We ran B3LYP-D4/C-PCM with no outer waters on the monoanion [Zr(C2O4)2(OH)(H2O)3]⁻ in water solution (dodecahedral, singlet, ligand bound by 4 carboxyl O; ligand, in any protonation state: oxalate) and found that its shortest Zr–ligand bond distance among the carboxyl O donors is 2.174 Å, its maximum Zr–O(carboxyl) bond distance is 2.227 Å, its Zr–OH distance is 2.013 Å, its shortest bond distance between zirconium and an aqua ligand is 2.314 Å and its largest Zr–Ow bond distance is 2.388 Å.